DFT results

r2SCAN meta-GGA gives NaRuAlH6 (F-43m) a ρ of 3.79 g/cc and an E_coh of 2.93 eV/atom.

r2SCAN+rVV10 predicts that MgW2CoP4 (P-6m2) has a V/N of 14.5 Å³ per atom.

r2SCAN meta-GGA predicts that MgC2 (P42/mnm) has an enthalpy of formation of 0.31 eV/atom. As measured, it has a formation enthalpy of 20 kcal/mol (298 K).

r2SCAN meta-GGA gives a (0001)-oriented surface of D019 TiCo₃ a surface energy σ of 2.10 J m-2.